Calculated properties

Task: estimate the PBE+D4 result for ordered AlP0.5As0.5 (space group No. 115).
Answer: formation energy -0.5 eV per atom

Q: What does PET-OMat-S (machine-learned potential) give for ordered In0.75Ga0.25N (space group No. 215)?
A: The formation energy is -0.1 eV per atom.

Q: What does LDA give for MoSeS (space group C2/m) (-2% biaxial strain in the (100) plane)?
A: The volume is 18 Å³ per atom.

Task: estimate the SevenNet-l3i5 (machine-learned potential) result for CrTiHfN3 (space group No. 156).
Answer: bulk modulus 195 GPa